Crystal & Space group & System & Method & Remark & Result \\
\hline
epsilon-InSe & - & rhenium at the selenium position (site 1 of 2), 1/16 substitution & vdW-DF-C09 & - & net μ_spin per cell 3 μB; highest spin moment of any atom 2.507 μB \\
AlZn3 & No. 123 & neutral Zn-on-Al antisite defect (Zn_Al), 32-atom cell, Al-rich & r²SCAN & doubtful & formation enthalpy -0.13 eV \\
AlIn5N5As & No. 1 & Zn at the In position (Zn_In) (site 3 of 5), 1 in 10 & SG4 & doubtful: it includes the strain energy of another functional's geometry & ΔE_sub 0.44 eV \\
antiperovskite MgCo3C & Pm-3m & Cu substituting for Mg, 12.5% Cu & r²SCAN & doubtful: the cells may be in different spin or electronic states, so their differences needn't come from the stated change & average DOS within approximately ±0.4 eV of the Fermi level 0.740 states/eV per atom; spin polarisation of the electronic states near the Fermi level -43.68 %; net μ_spin per cell 28.92 μB; highest spin moment of any atom 1.390 μB \\
AlRuMnTi & No. 216 & Zn at the Mn position (Zn_Mn), 1 in 8 & HSE06 & - & ΔE_sub -0.09 eV \\
PdTi5 & No. 123 & - & PBEsol & - & calculated bandgap 0.00 eV \\
ZrSe3 & No. 11 & Ti at the Se position (Ti_Se) (site 3 of 3), 1 in 24 & HSE03 & - & net μ_spin per cell 2.577 μB; highest spin moment of any atom 1.359 μB \\
SrGe2 & Pnma & neutral Ge vacancy (site 1 of 3), 24-atom cell, Ge-rich & HSE06 & doubtful: the cells may be in different spin or electronic states, so their differences needn't come from the stated change & formation enthalpy 1.43 eV \\
K2NaInAs2 & C2/c & neutral K-on-In antisite, 24-atom cell, from the pure elements & LDA & doubtful: it includes the strain energy of another functional's geometry & formation enthalpy 1.92 eV \\
Co12Zr2Si7 & No. 174 & In at the Si position (In_Si) (site 1 of 3), 1 in 14 & r²SCAN & doubtful: the cells may be in different spin or electronic states, so their differences needn't come from the stated change & unit cell dimension a 9.020 angstrom; cell length c 3.616 angstrom; mean dopant–neighbour distance over the 3 closest atoms 2.386 angstrom; ΔV/V (per-atom volumes) 2.853 % \\
Cr3Cu2SbSe8 & No. 166 & neutral interstitial O atom (O_i), 28-atom cell, from the pure elements & r²SCAN & doubtful: it includes the strain energy of another functional's geometry & formation enthalpy -0.10 eV \\
Rh4BaO8 & No. 166 & - & r²SCAN & - & unit cell dimension a 6.132 angstrom; cell length c 18.28 angstrom \\
Zn8ScMg3 & No. 156 & neutral Zn-site vacancy (V_Zn) (site 1 of 4), 36-atom cell, from the pure elements & HSE06 & doubtful: it includes the strain energy of another functional's geometry & formation enthalpy 0.70 eV \\
SrAuAs & P-6m2 & - & HSE06 & - & calculated bandgap 0.00 eV \\
Sc8C3O & No. 166 & Ti at the Sc position (Ti_Sc) (next to 3 C), 1 in 16 & vdW-DF & - & average DOS within approximately ±0.4 eV of the Fermi level 0.699 states/eV per atom \\
CaCu4Zn4 & I4/m & (101) surface, 3.8 Å film & HSE03 & - & calculated bandgap 0.00 eV \\